First-principles data

| formula | symmetry | theory | formation energy referenced to the P31m phases of Mg3Si2GeP6 and Zn3Si2GeP6 [meV/atom] |
|---|---|---|---|
| Mg2ZnSi2GeP6 | Cm | PBEsol | 6.181 |